Calculated properties

## AgCoTi₂ in P4/mmm, tetragonal
DFT-r2SCAN results
calculated electronic band gap: 0.00 eV

## ZrC5H5Br3 in P-1
DFT-HSE06 results
calculated electronic band gap: 3.35 eV

## Ag2AuIn in I-4m2
DFT-r2SCAN results
calculated electronic band gap: 0.00 eV

## GdP₂S₇Tl₂ in C2/m, monoclinic
DFT-HSE06 results
calculated electronic band gap: 3.00 eV

## Ag₄La₂MgSn₃ in P4̄m2, tetragonal
DFT-HSE06 results
calculated electronic band gap: 0.00 eV

## CaMn3O5 in P21/m
DFT-HSE06 results
calculated electronic band gap: 0.63 eV

## AuBi₂Cs₃K₂ in R3̄m, rhombohedral
DFT-HSE06 results
calculated electronic band gap: 1.12 eV

## As₂OSr₄ in P2₁/m, monoclinic
r2SCAN+rVV10 results
calculated electronic band gap: 0.64 eV